Task: estimate the r2SCAN result for the (111) surface of Sc4MgMn (F-43m).
Answer: γ_surf 1.03 J m⁻²